Computed values

compound & system & theory & remark & result \\
\hline
a bilayer of H-MoSeTe (Te-Mo-Se from the bottom) on H-MoSeTe (Se-Mo-Te from the bottom) in AbA BcB stacking & sites lettered from the bottom, anions in capitals & r²SCAN+rVV10 & not checked against measurements & valence band maximum at the K point with respect to the top-surface vacuum level -5.753 eV; proportion of the valence-band-edge state localised in layer 1 from the bottom 1 %; proportion of the valence-band-edge state localised in layer 2 from the bottom 99 %; conduction band edge at a fraction 0.58 of the path from Γ to K with respect to the vacuum level above the slab -4.423 eV; layer 1 character of the conduction-band minimum (bottom layer = 1) 58 %; layer 2 character of the conduction-band minimum (bottom layer = 1) 42 % \\
monolayer GaS on a polar monolayer of CuGaP2Se6 & √3×√3 on 1×1 cells, rotated by 30°, the polar layer strained to fit, the polar layer's dipole away from GaS, which lies on its side without the Cu & HSE06 on r²SCAN+rVV10 geometries & not checked against measurements & minus the ionisation energy measured to the vacuum above, at Γ in the supercell's folded Brillouin zone -6.158 eV; proportion of the valence-band-edge state localised in layer 1 from the bottom 100 %; proportion of the valence-band-edge state localised in layer 2 from the bottom 0.00 %; conduction band edge position at the folded-zone centre, referred to the vacuum above the upper surface -4.189 eV; layer 1 character of the conduction-band minimum (bottom layer = 1) 96 %; layer 2 character of the conduction-band minimum (bottom layer = 1) 4 % \\
antiparallel bilayer of Sb2Te3 in AbCaB CbAcB stacking & stacking notation starts at the bottom, capitals mark anions & optB86b-vdW & not checked against measurements & energy of the valence band top measured from the vacuum level above -4.837 eV; conduction-band minimum (CBM) measured from the upper-surface vacuum level -4.384 eV \\
AbbA-BccB-CbbC-AccA-stacked 4-layer GaSe & stacking notation starts at the bottom, capitals mark anions & optB86b-vdW & not checked against measurements & energy of the valence band top measured from the vacuum level above -5.386 eV; conduction-band minimum (CBM) measured from the upper-surface vacuum level -4.273 eV \\
WS$_{2}$, 6 layers, stacked AbA BcB CaC BcB CaC BcB & stacking notation starts at the bottom, capitals mark anions & HSE06 on r²SCAN+rVV10 geometries & not checked against measurements & VBM at Γ relative to the vacuum level above -5.481 eV; proportion of the valence-band-edge state localised in layer 1 from the bottom 2 %; proportion of the valence-band-edge state localised in layer 2 from the bottom 14 %; proportion of the valence-band-edge state localised in layer 3 from the bottom 31 %; proportion of the valence-band-edge state localised in layer 4 from the bottom 30 %; proportion of the valence-band-edge state localised in layer 5 from the bottom 19 % \\
bilayer of GaSe-type GaInS2 (S-Ga-In-S from the bottom) on SnSe2 in AbC BccB stacking & atomic planes listed from the bottom, A/B/C for anions, layers strained to share one in-plane unit cell & rev-vdW-DF2 & not checked against measurements & energy of the valence band top measured from the vacuum level above -6.262 eV; conduction-band minimum (CBM) measured from the upper-surface vacuum level -5.653 eV \\